Crystal  Symmetry  Case  experimental value  Functional  Result
Sc$_{2}$AlP$_{3}$  P-6m2  pressurized to 10 GPa  -  DFT (PBEsol)  cell volume per atom 16 A^3/atom
MgTiO3  P4mm  -  MgTiO3 (R-3): density = 3.85 g/cm³  PBE+D3(BJ)  lattice parameter along the a axis 3.700 angstrom; c 4.552 angstrom; ρ 3.202 g/cm³; average nearest-neighbor distance 1.881 angstrom
SnPSe$_{3}$  P2$_{1}$/c  uniaxially strained by -3% along [100], zero transverse strain  unstrained SnPSe3 (P21/c): band gap = 1.73 eV (single crystal)  HSEsol  calculated smallest direct gap 1.915 eV
NiAg  P-6m2  -  -  DFT (PBEsol)  formation energy from the elements 0.3 eV atom⁻¹